Computed values

| Compound | Case | Method | Remark | Result |
|---|---|---|---|---|
| Si(110)/SiO2/HfO2 stack | O atom (bonded to 3 Hf at 2.00 to 2.20 Å; 2.7 Å from the defect's centre; 4.8 Å into the amorphous HfO2 from the SiO2/HfO2 interface nearest the channel's lower face) at interstitial H (charge -1; 3.7 Å into the amorphous HfO2 from the SiO2/HfO2 interface nearest the channel's lower face) in a stack | r2SCAN ΔSCF on HSE06 geometries | atoms' shifts narrowly missed their lab check; one small model of the interface; includes a wider rearrangement of the stack; includes this model's interface dipole | O 1s core-level shift relative to the mean binding energy inside the defect-free amorphous SiO2 on the channel's upper face -1.66 eV |
| amorphous Ga-Zn oxide (Ga:Zn = 1:5) | O atom (neighbours Zn at 1.92 Å (which has 4 O), Zn at 1.96 Å (4 O), Zn at 2.04 Å (5 O), Zn at 2.07 Å (4 O)), defect-free, quenched sample 3 | r2SCAN ΔSCF | not checked against measurements; a learned potential made the glass | O 1s core-level binding energy shift relative to the O average in the defect-free film -0.14 eV |
| monoclinic hafnia | Sr_Hf–W_Hf center, charge 0, atom: O with 1 W at 1.83 Å, 1 Hf at 2.21 Å and 1 Sr at 2.49 Å, 1.8 Å from the defect | PBEsol ΔSCF on r2SCAN geometries | such values missed their lab check | O 1s XPS chemical shift vs. the equivalent site in the defect-free crystal 0.59 eV; O 1s BE shift referenced to the mean over O sites in the pristine host 0.35 eV |
| amorphous ZrO2 on amorphous SiO2 | O atom (bonded to 2 Si at 1.62 to 1.63 Å and 1 Zr at 2.73 Å; 3.8 Å from the defect's centre; 0.7 Å into the amorphous SiO2 from the interface) at interstitial H (charge -1; 0.4 Å into the amorphous SiO2 from the interface) in a stack | HSE06 ΔSCF | atoms' shifts narrowly missed their lab check; one small model of the interface; includes a wider rearrangement of the stack; includes this model's interface dipole | O 1s BE shift (reference: mean peak position inside the amorphous ZrO2, defect absent) 1.58 eV |
| a-InGaZnO4 (low density, 5.24 g/cc) | O atom (neighbours Zn at 1.95 Å (which has 4 O), Zn at 1.95 Å (4 O), In at 2.14 Å (6 O), In at 2.29 Å (4 O); 3.68 Å from the defect) at an O vacancy holding one H (charge -1; as H on metal; the missing O was bonded to 2 In and 1 Zn; nearest metals In at 1.5 Å, In at 1.8 Å, Zn at 2.1 Å, Ga at 3.3 Å and Zn at 3.5 Å) | r2SCAN ΔSCF | not checked against measurements; a learned potential made the glass; it may ionize in a larger cell; metals trap two of the electrons, and in HSE06 such forms are almost never as stable as charge +1; without the cell's charged background, about 0.2 eV higher per unit of positive charge | O 1s core-level binding energy shift relative to the O average in the defect-free film 0.01 eV |
| a-In–Ga–Zn–O with cation ratio In:Ga:Zn = 1:3:6 | O atom (neighbours Ga at 1.83 Å (which has 4 O), Zn at 1.93 Å (4 O), Zn at 1.98 Å (4 O); 2.61 Å from the defect) at interstitial H (charge -1; as H on metal; nearest metals Ga at 1.6 Å, Ga at 2.0 Å, Ga at 2.9 Å, In at 3.0 Å and Zn at 3.3 Å) | r2SCAN ΔSCF | not checked against measurements; a learned potential made the glass; usually not the lowest form at this charge; without the cell's charged background, about 0.2 eV higher per unit of positive charge | O 1s core-level binding energy shift relative to the O average in the defect-free film -0.47 eV |
| Ti3AlC–monoclinic HfO2–Ti3AlC junction with all three layers (001)-oriented | O atom (bonded to 3 Hf at 2.01 to 2.22 Å; 2.9 Å from the defect's centre; 4.8 Å into the monoclinic HfO2(001) from the electrode's outer plane) at Cl on O's site (2.2 Å into the monoclinic HfO2(001) from the electrode's outer plane) in a stack | r2SCAN ΔSCF | atoms' shifts narrowly missed their lab check; one small model of the interface; the stack's own moments are left out; the shift's zero is unsure by a few tenths of an eV | ΔBE(O 1s) vs. the defect-free m-HfO2(001) mean at 3–5.5 Å from the metal -0.32 eV |
| a-In–Ga–Zn–O with cation ratio In:Ga:Zn = 2:1:3 | O atom (neighbours Zn at 1.90 Å (which has 4 O), In at 2.08 Å (5 O), In at 2.15 Å (6 O), In at 2.28 Å (6 O)), defect-free, quenched sample 3 | r2SCAN ΔSCF | not checked against measurements; a learned potential made the glass | O 1s core-level binding energy shift relative to the O average in the defect-free film -0.04 eV |
| a-In–Ga–Zn–O with cation ratio In:Ga:Zn = 1:1:4 | O atom (neighbours Zn at 1.93 Å (which has 4 O), Zn at 1.98 Å (4 O), Zn at 1.99 Å (4 O), In at 2.39 Å (5 O); 2.51 Å from the defect) at interstitial H (charge -1; as H on metal; nearest metals In at 1.8 Å, In at 2.1 Å, Zn at 2.2 Å, Zn at 2.4 Å and Zn at 3.2 Å) | r2SCAN ΔSCF | not checked against measurements; a learned potential made the glass; usually not the lowest form at this charge; without the cell's charged background, about 0.2 eV higher per unit of positive charge | O 1s core-level binding energy shift relative to the O average in the defect-free film -0.41 eV |
| a-In–Ga–Zn–O with cation ratio In:Ga:Zn = 1:4:1 | O atom (neighbours Ga at 1.87 Å (which has 4 O), Zn at 1.97 Å (4 O), Zn at 2.08 Å (4 O), Ga at 2.10 Å (5 O); 2.49 Å from the defect) at interstitial H (charge -1; as H on metal; nearest metals Ga at 1.7 Å, Zn at 1.8 Å, Ga at 2.8 Å, Ga at 3.0 Å and Ga at 3.1 Å) | HSE06 ΔSCF on r2SCAN geometries | not checked against measurements; a learned potential made the glass; usually not the lowest form at this charge; without the cell's charged background, about 0.2 eV higher per unit of positive charge | O 1s core-level binding energy shift relative to the O average in the defect-free film -0.22 eV |
| α-cristobalite SiO2(101) with 4.9 single silanols per nm² | O atom (in a molecule with no bond to the surface; bonded to C and Si; one of 2 alike) of intact adsorbed (3-aminopropyl)triethoxysilane, coverage 0.61 per nm² | HSE06 ΔSCF on r2SCAN+rVV10 geometries | not checked against measurements | core-level O 1s binding-energy shift (relative to O bonded to C and Si in gaseous APTES) 0.16 eV |
| bare RuAl(110) | O atom (bonded to C; O-C 1.15 Å; one of 2 alike) of intact adsorbed dicobalt hexacarbonyl tert-butylacetylene, coverage 1.00 per nm² | PBEsol ΔSCF on r2SCAN+rVV10 geometries | not checked against measurements; partly dissociated, with a bond stretched by over 18%; at best metastable, as a reacted form is lower; a charge-transfer final state, so the main line may lie higher | ΔEB(O 1s) + Φ(adsorbate-free surface), relative to gaseous Co2(CO)6(HC≡CtBu), O bonded to C -2.49 eV |
| Si4O5N2 on Si(001) | added O atom (bonded to 2 Si at 1.64 to 1.68 Å with an angle of 147°; at the interface) at a Si dangling bond (backed by three Si, a model of the Pb1 centre) with added O (charge +1; 0.5 Å into the Si from the interface) in a stack | HSE06 ΔSCF | atoms' shifts narrowly missed their lab check; one small model of the interface | O 1s BE shift (reference: mean peak position inside the amorphous Si4O5N2, defect absent) -0.49 eV |
| Ru(0001), with a quarter layer of O in hcp hollows (2×2) | O atom (in a molecule with no bond to the surface; bonded to C and Si) of intact adsorbed SiMe3(OMe), coverage 0.99 per nm² | PBEsol ΔSCF on r2SCAN+rVV10 geometries | not checked against measurements | core-level O 1s binding-energy shift (relative to O bonded to C and Si in gaseous SiMe3(OMe), after adding the adsorbate-free surface's work function) -0.40 eV |
| HfO2/SiO2 on Si0.75Ge0.25(001) strained to Si | O atom (bonded to 2 Si at 1.64 Å with an angle of 138°; 2.5 Å from the defect's centre; 0.1 Å into the Si0.75Ge0.25 from the Si0.75Ge0.25/SiO2 interface at the channel's lower face) at interstitial H (charge 0; spin moment 1 μB; 1.4 Å into the amorphous SiO2 from the Si0.75Ge0.25/SiO2 interface at the channel's lower face) in a stack | r2SCAN ΔSCF on HSE06 geometries | atoms' shifts narrowly missed their lab check; one small model of the interface; the alloy is an ordered stand-in; the mean of any spin-split line; includes this model's interface dipole | O 1s core-level shift relative to the mean binding energy inside the defect-free amorphous SiO2 on the channel's upper face -1.15 eV |
| a-In–Ga–Zn–O with cation ratio In:Ga:Zn = 2:3:1 | O atom (neighbours Ga at 1.89 Å (which has 4 O), In at 2.08 Å (6 O), In at 2.12 Å (6 O); 3.74 Å from the defect) at interstitial H (charge -1; as H on metal; nearest metals Ga at 1.9 Å, Ga at 2.0 Å, In at 2.0 Å, Zn at 2.6 Å and In at 3.3 Å) | r2SCAN ΔSCF | not checked against measurements; a learned potential made the glass; usually not the lowest form at this charge; without the cell's charged background, about 0.2 eV higher per unit of positive charge | O 1s core-level binding energy shift relative to the O average in the defect-free film -0.05 eV |
| SiO2 on (110) silicon | O atom (bonded to 3 Si at 1.76 to 1.81 Å; 2.4 Å from the defect's centre; 0.3 Å into the Si from the interface) at interstitial H (charge +1; 0.1 Å into the amorphous SiO2 from the interface) in a stack | HSE06 ΔSCF | atoms' shifts narrowly missed their lab check; one small model of the interface; atoms move off their sites | O 1s chemical shift relative to the same atom in the absence of the defect 2.38 eV |
| amorphous Hf0.5Zr0.5O2 on an amorphous SiO2 substrate | O atom (bonded to 2 Hf at 2.05 to 2.21 Å and 2 Zr at 2.14 to 2.83 Å; 4.9 Å from the defect's centre; 2.8 Å into the amorphous Hf0.5Zr0.5O2 from the interface) at an O vacancy (charge +2; 5.6 Å into the amorphous Hf0.5Zr0.5O2 from the interface) in a stack | PBEsol ΔSCF on HSE06 geometries | atoms' shifts narrowly missed their lab check; one small model of the interface; includes a wider rearrangement of the stack | O 1s chemical shift relative to the same atom in the absence of the defect 0.24 eV; initial-state term of ΔEB(O 1s) relative to the same atom in the defect-free model 0.32 eV; contribution of final-state screening to the oxygen 1s XPS shift compared with the same atom without the defect -0.08 eV |
| amorphous Al2O3 on an amorphous SiO2 substrate | O atom (bonded to 1 Si at 1.66 Å and 2 Al at 1.79 to 1.93 Å; 3.3 Å from the defect's centre; 0.2 Å into the amorphous Al2O3 from the interface) at an O vacancy with added 2 H (charge 0; 0.8 Å into the amorphous Al2O3 from the interface) in a stack | r2SCAN ΔSCF on HSE06 geometries | atoms' shifts narrowly missed their lab check; one small model of the interface | O 1s chemical shift relative to the same atom in the absence of the defect -0.24 eV |
| a-In-Ga-O (cation ratio In:Ga = 1:1) | O atom (neighbours Ga at 1.84 Å (which has 4 O), Ga at 1.86 Å (4 O), In at 2.16 Å (5 O); 3.61 Å from the defect) at an O vacancy (charge +2; the missing O was bonded to 1 In and 2 Ga; nearest metals Ga at 1.8 Å, In at 1.9 Å, Ga at 2.9 Å, Ga at 3.2 Å and In at 3.7 Å) | HSE06 ΔSCF on r2SCAN geometries | not checked against measurements; a learned potential made the glass; without the cell's charged background, about 0.2 eV higher per unit of positive charge | O 1s core-level binding energy shift relative to the O average in the defect-free film 0.57 eV |
| a-In–Ga–Zn–O with cation ratio In:Ga:Zn = 10:1:1 | O atom (neighbours In at 2.11 Å (which has 5 O), In at 2.15 Å (6 O), In at 2.23 Å (4 O), In at 2.38 Å (6 O); 1.89 Å from the defect) at an O vacancy (charge 0; the missing O was bonded to 3 In; nearest metals In at 2.1 Å, In at 2.2 Å, In at 2.8 Å, In at 3.6 Å and In at 3.6 Å) | r2SCAN ΔSCF | not checked against measurements; a learned potential made the glass; it may ionize in a larger cell; includes a lasting rearrangement of the glass | O 1s core-level binding energy shift relative to the O average in the defect-free film 0.05 eV |
| bare Ni(111) | O atom (in C5MoO5; bonded to C; one of 2 alike) of reacted Mo(CO)6 (split into C5MoO5 (on Ni) and CO (on Ni)), coverage 1.20 per nm² | PBEsol ΔSCF on r2SCAN+rVV10 geometries | not checked against measurements; other products may be lower; a charge-transfer final state, so the main line may lie higher | core-level shift (CLS) of O 1s, after addition of the surface's pre-adsorption work function, with respect to O bound to C in the free hexacarbonylmolybdenum(0) molecule -2.26 eV |
| m-phase HfO2(001) on an amorphous SiO2 layer | O atom (bonded to 2 Si at 1.64 Å with an angle of 136°; 4.6 Å from the defect's centre; 4.1 Å into the amorphous SiO2 from the other interface) at an O vacancy (charge 0; 6.2 Å into the amorphous SiO2 from the interface) in a stack | PBEsol ΔSCF on HSE06 geometries | atoms' shifts narrowly missed their lab check; one small model of the interface; includes this model's interface dipole | O 1s CLS vs. the average BE in the defect-free m-HfO2 interior 1.72 eV; initial-state contribution to the O 1s core-level shift relative to the average line inside defect-free monoclinic HfO2 0.21 eV; final-state component of the O 1s CLS vs. the mean line in the interior of pristine m-HfO2 1.51 eV |
| SiO2 on the {0001} faces of 4H-SiC | O atom (bonded to 2 Si at 1.61 to 1.75 Å with an angle of 127°; 2.6 Å from the defect's centre; 0.8 Å into the amorphous SiO2 from the interface at the Si face (0001) of 4H-SiC) at a C vacancy (charge -2; 1.3 Å into the 4H-SiC from the interface at the Si face (0001) of 4H-SiC) in a stack | PBEsol ΔSCF on HSE06 geometries | atoms' shifts narrowly missed their lab check; one small model of the interface | O 1s chemical shift relative to the same atom in the absence of the defect -1.94 eV; initial-state term of ΔEB(O 1s) relative to the same atom in the defect-free model -1.61 eV; contribution of final-state screening to the oxygen 1s XPS shift compared with the same atom without the defect -0.33 eV |
| amorphous HfO2 on an amorphous InGa3Zn2O8 substrate | O atom (bonded to 1 Ga at 1.90 Å, 1 Zn at 1.99 Å and 1 Hf at 2.03 Å; 3.1 Å from the defect's centre; 0.2 Å into the amorphous InGa3Zn2O8 from the interface) at a Ga vacancy with added 3 H (charge 0; 2.5 Å into the amorphous InGa3Zn2O8 from the interface) in a stack | HSE06 ΔSCF | atoms' shifts narrowly missed their lab check; one small model of the interface | O 1s chemical shift relative to the same atom in the absence of the defect 0.07 eV |
| monoclinic zirconium dioxide | Mg_Zr–Nb_Zr center, charge -1, atom: O with 1 Nb at 1.85 Å, 1 Mg at 2.11 Å and 1 Zr at 2.22 Å, 1.9 Å from the defect | HSE06 ΔSCF on r2SCAN geometries | such values missed their lab check | O 1s XPS chemical shift vs. the equivalent site in the defect-free crystal 0.19 eV; O 1s BE shift referenced to the mean over O sites in the pristine host -0.06 eV |
| a-In-Ga-O (cation ratio In:Ga = 1:5) | O atom (neighbours Ga at 1.84 Å (which has 4 O), Ga at 1.84 Å (4 O), In at 2.26 Å (6 O)), defect-free, quenched sample 3 | HSE06 ΔSCF on r2SCAN geometries | not checked against measurements; a learned potential made the glass | O 1s core-level binding energy shift relative to the O average in the defect-free film -0.08 eV |
| a-Ga-Zn-O (cation ratio Ga:Zn = 1:2) | O atom (neighbours Zn at 1.93 Å (which has 3 O), Zn at 1.95 Å (4 O), Zn at 1.98 Å (5 O), Zn at 2.01 Å (4 O); 2.67 Å from the defect) at an O vacancy holding one H (charge -1; as H on metal; the missing O was bonded to 1 Ga and 3 Zn; nearest metals Zn at 1.8 Å, Zn at 1.9 Å, Ga at 2.3 Å, Zn at 2.4 Å and Zn at 3.3 Å) | r2SCAN ΔSCF | not checked against measurements; a learned potential made the glass; metals trap two of the electrons, and in HSE06 such forms are almost never as stable as charge +1; includes a lasting rearrangement of the glass; without the cell's charged background, about 0.2 eV higher per unit of positive charge | O 1s core-level binding energy shift relative to the O average in the defect-free film -0.50 eV |
| pristine GaN(10-10) | O atom (bonded to O, and to N of the surface) of intact adsorbed O3, coverage 1.01 per nm² | r2SCAN ΔSCF on r2SCAN+rVV10 geometries | not checked against measurements; at best metastable, as a reacted form is lower; less sure, as electrons probably drifted into a level that the hole pulls down | O 1s binding energy shift relative to O bonded to O in gas-phase O3 -3.81 eV; screening contribution to the O 1s binding energy shift vs. O bonded to O in gaseous O3 -2.94 eV |
| hydroxylated hexagonal La2O3(0001), with 10.0 OH per nm² | O atom (in C2H3O2; bonded to C, and to La of the surface; accepting an H bond from O) of the adsorbed product of the step OH* + AcOH → OAc* + H2O, coverage 0.83 per nm² | PBEsol ΔSCF on r2SCAN+rVV10 geometries | not checked against measurements; one of several forms of this termination; the surface is metastable, as it has a lower form; the product may have lower forms; a little less sure, as it converged slowly | O 1s binding energy shift relative to O bonded to C in gas-phase AcOH -2.51 eV |
| a-In–Ga–Zn–O with cation ratio In:Ga:Zn = 2:1:1 | O atom (neighbours Zn at 1.90 Å (which has 3 O), In at 2.11 Å (6 O), In at 2.16 Å (3 O); 2.75 Å from the defect) at an O vacancy with one H 2.3 Å away (charge -1; as H on metal; the missing O was bonded to 1 In, 1 Ga and 1 Zn; the metals nearest to the vacant site are Ga at 1.6 Å, In at 1.8 Å, Zn at 2.6 Å, Zn at 2.9 Å and Ga at 3.4 Å) | r2SCAN ΔSCF | not checked against measurements; a learned potential made the glass; metals trap two of the electrons, and in HSE06 such forms are almost never as stable as charge +1; without the cell's charged background, about 0.2 eV higher per unit of positive charge | O 1s core-level binding energy shift relative to the O average in the defect-free film -0.93 eV |
| SiO2/GaN(1-100) | O atom (bonded to 1 Si at 1.61 Å and 1 Ga at 1.78 Å with an angle of 140°; 2.9 Å from the defect's centre; 1.2 Å into the amorphous SiO2 from the interface) at an N vacancy (charge +1; 0.6 Å into the GaN from the interface) in a stack | r2SCAN ΔSCF on HSE06 geometries | atoms' shifts narrowly missed their lab check; one small model of the interface; atoms move off their sites | O 1s chemical shift relative to the same atom in the absence of the defect 0.73 eV |